First-principles data

Compound, Symmetry, System, Method, Remark, Result, measured
VFeP8, C2/c, -, PBE, -, enthalpy of formation -0.3 eV atom⁻¹, -
ordered Cd0.5Zn0.5Se, P3m1, -, PBEsol, without LO-TO splitting, highest-frequency Γ mode without LO–TO splitting 225 1/cm, -
CuGaW2O8, P2, -3% uniaxial strain along [100], PBE, doubtful, hole effective mass (harmonic mean over directions) 2.968 m_0, -
B2AsSb, P3m1, "-2.4% biaxial strain in the (0001) plane, other dimensions held", PBEsol, -, strain energy per atom 19.39 meV per atom; half-trace of the in-plane stress tensor (compression negative) -8.612 GPa, -
InPb2BiO6, Fm-3m, -, PBE, -, a-axis lattice constant 8.461 Å; density 9.146 g/cm³; mean distance to the closest neighbouring atom 2.280 Å, -
InAuAl2P4, Pmm2, -0.8% uniaxial strain along [010], GFN1-xTB (tight binding), -, volume 23 A^3/atom, -
B1 lead selenide, -, -, r²SCAN, -, calculated lowest direct band-gap energy E_dir 0.672 eV, "smallest direct gap = 0.29 eV (rocksalt, 300 K, direct)"
Sc3BN4, Pm, at 6 GPa, RPBE, -, calculated lowest direct band-gap energy E_dir 1.026 eV, -